DFT results

crystal	space group	theory	remark	enthalpy of formation [eV per atom]
MoCrB2	Amm2	PBEsol	-	-0.53
V1 Zn3	Cmcm	TM	doubtful: it includes the strain energy of another functional's geometry	0.03
In1 N1 Ti2	R-3m	rVV10	-	-1.03
Al4 Sc1 Y1	F-43m	r2SCAN	-	-0.56
N2 Ni1 Si4 Sr2 Zn3	C222	HSE06	-	-0.46
Cs1 O3 Ta1	R-3	PBEsol	-	-2.66
Al2 Cs2 S1 Se3	Pm	PBEsol	-	-1.20
BaZrAs2O8	C2/m	r²SCAN+rVV10	doubtful: it includes the strain energy of another functional's geometry	-2.46
Cd1 Mg2 S5 Zn2	Cm	PBEsol	-	-1.02
Ag1 Mg1 Pd1 Y1	F-43m	LDA	-	-0.56
In3GaSb2As2	Cm	PBEsol	-	-0.12
Cl1 Cs1 F2	Pnnm	PBEsol	-	-1.76
Ga1 In1 N4 Sc2	Cm	r2SCAN	-	-1.09
Mg1 S1 Se1 Te1 Zn2	Cm	HSE06	-	-0.95
H6 Rh1 Y1	R-3m	PBEsol	-	-0.46
N2 Se1 Th2	P-3m1	mBEEF	-	-2.07